| Formula | Case | Method | Remark | Result |
|---|---|---|---|---|
| amorphous InGaZnO$_4$ surface with 6.9 OH groups per nm² | band of the Ga-O stretch of OH bonded to Ga (mixed with the Al-C stretch of CH3 bonded to Al; the higher in wavenumber of 2 such; 2 modes per cell) at the reacting site after the step O-H* + O-AlMe2* → (O)2AlMe* + CH4 (earlier: AlMe3 monomer binds at O-H and loses Me as CH4), 1.2 nm² cell | r2SCAN+rVV10 | not checked against measurements; one small patch, and a learned potential made the glass; noisy force constants; the product may have lower forms | I$_{IR}$ per cell (E ⊥ surface) 34 km/mol |
| hydroxylated (101) face of α-cristobalite SiO$_2$ with 4.9 OH nm⁻² present as single silanols | band of the antisymmetric Si-C stretch of CH3 bonded to Si (mixed with the motion of the slab's own bonds; rock of CH3 bonded to Si; 2 modes per cell) at the reacting site before the step O-SiMe3* + SiCl4 → O-SiCl3* + SiMe3Cl (earlier: SiMe3(NMe2) binds at O-H and loses NMe2 as HNMe2), 1.6 nm² cell | DFT-PBEsol | not checked against measurements; less sure, as it couples to atoms that were held | I$_{IR}$ per cell (E ⊥ surface) 0.1 km/mol |
| hydroxylated monoclinic ZrO2(001), with 7.5 bridging OH per nm² | band of the O-H stretch of weakly hydrogen-bonded OH bonded to two Zr (one mode per cell) at the reacting site after the step O-H* + MoO2Cl2 → O-MoO2Cl* + HCl, 1.1 nm² cell | DFT-PBEsol | not checked against measurements; the product may have lower forms | I$_{IR}$ per cell (E ⊥ surface) 43 km/mol |
| H-terminated Ge(100)-(2×1) (one H per dimer atom) | band of the rock of CH2 bonded to C and N (mixed with the rock of CH3 bonded to C; rock of CH3 bonded to N; the higher in wavenumber of 2 such; 2 modes per cell) at the reacting site after the step Ge-H* + Hf(NEtMe)4 → Ge-Hf(NEtMe)3* + HNEtMe, 1.3 nm² cell | r2SCAN+rVV10 | not checked against measurements; the product may have lower forms | I$_{IR}$ per cell (E ⊥ surface) 5.2 km/mol |
| hydroxylated ($\bar{1}$11) face of monoclinic-phase HfO$_2$ with singly coordinated OH at 2.3 nm⁻² and bridging OH at 2.3 nm⁻² | band of the skeletal bend at CH bonded to two C and Hf (mixed with the bend of CH bonded to two C and Hf; skeletal bend at Hf bonded to 10 C, Cl and O; the higher in wavenumber of 2 such; 4 modes per cell) at the reacting site after the step O-H* + HfCp2Cl2 → O-Hf(C5H5)2Cl* + HCl, 1.3 nm² cell | rev-vdW-DF2 | not checked against measurements; the product may have lower forms | I$_{IR}$ per cell (E ⊥ surface) 5.6 km/mol |
| uncovered (111) face of iridium | band of the rock of CH3 bonded to Si (the highest in wavenumber of 3 such; 3 modes per cell) at the reacting site before the step SiMe3* → SiMe2* + Me* (earlier: SiMe3(NMe2) dissociates at its bond to NMe2), 1.0 nm² cell | rev-vdW-DF2 | not checked against measurements | I$_{IR}$ per cell (E ⊥ surface) 44 km/mol |
| Ru(0001) with a (2×2) O adlayer at quarter-monolayer coverage in hcp hollows | band of the antisymmetric deformation of CH3 bonded to C (mixed with the umbrella of CH3 bonded to C; the lower in wavenumber of 2 such; one mode per cell) at the reacting site after the step ZnEt2 → ZnEt* + Et*, 1.0 nm² cell | rev-vdW-DF2 | not checked against measurements; the product may have lower forms | I$_{IR}$ per cell (E ⊥ surface) 0.0 km/mol |
| β-Si$_3$N$_4$(0001) with 6.0 NH$_2$/nm² and 6.0 NH/nm² | band of the scissor of NH2 bonded to Si (one mode per cell) at the reacting site before the step N-H* + B2H6 → N-B2H5* + H2, 1.5 nm² cell | DFT-PBEsol | not checked against measurements | I$_{IR}$ per cell (E ⊥ surface) 29 km/mol |
| fully passivated Si(100)-2×1 with one NH$_2$ on each dimer atom along one side of the row and one H on each along the other | band of the bend of SiH bonded to three Si (2 modes per cell) at the reacting site before the step N-H* + Hf(NEtMe)4 → N-Hf(NEtMe)3* + HNEtMe, 1.2 nm² cell | rev-vdW-DF2 | not checked against measurements | I$_{IR}$ per cell (E ⊥ surface) 0.1 km/mol |
| hydroxylated alpha-Al$_2$O$_3$ (0001) carrying 15.3 × 10¹⁴ bridging OH/cm² | band of the bend of OH bonded to two Al and Hf (the lower in wavenumber of 2 such; 2 modes per cell) at the reacting site before the step O-H* + O-Hf(OH)3* → (O)2Hf(OH)2* + H2O (earlier: HfCl4 binds at O-H and loses Cl as HCl, then H2O replaces the grafted group's Cl with OH, releasing HCl (three times)), 1.4 nm² cell | DFT-PBEsol | not checked against measurements; less sure, as it couples to atoms that were held | I$_{IR}$ per cell (E ⊥ surface) 6.4 km/mol |
| uncovered (110) face of molybdenum | band of the up-and-down vibration of H bonded to three Mo (mixed with the in-plane vibration of H bonded to three Mo; one mode per cell) at the reacting site after the step AlHMe2 → AlMe2* + H*, 1.1 nm² cell | r2SCAN+rVV10 | not checked against measurements; the product may have lower forms | I$_{IR}$ per cell (E ⊥ surface) 0.2 km/mol |
| hydroxylated bixbyite In2O3(111), with 3.4 bridging OH per nm² | band of the antisymmetric Si-C stretch of CH3 bonded to Si (mixed with the rock of CH3 bonded to Si; one mode per cell) at the reacting site after the step O-H* + SiMe3(NMe2) → O-SiMe3* + HNMe2, 1.8 nm² cell | DFT-PBEsol | not checked against measurements; the product may have lower forms | I$_{IR}$ per cell (E ⊥ surface) 0.0 km/mol |
| bare hexagonal La2O3(0001) | band of the rock of CH3 bonded to Si (the higher in wavenumber of 2 such; 2 modes per cell) at the reacting site after the step SiMe3(NMe2) → SiMe3* + NMe2*, 1.2 nm² cell | DFT-PBEsol | not checked against measurements; the product may have lower forms; rough, from few k-points | integrated IR absorption intensity per cell, summed over both in-plane polarisations 350 km/mol |
| 2×1 Si$_{0.75}$Ge$_{0.25}$(001) with an adlayer of hydrogen everywhere but the reacting site | band of the Si-Si stretch of SiH3 bonded to Si (mixed with the motion of the slab's own bonds; 2 modes per cell) at the reacting site after the step Si2H6(g) → SiH3* + SiH3* (at the two atoms of one dimer (bare Si and bare Si)), 2.4 nm² cell | DFT-PBEsol | not checked against measurements; the product may have lower forms | I$_{IR}$ per cell (E ⊥ surface) 0.0 km/mol |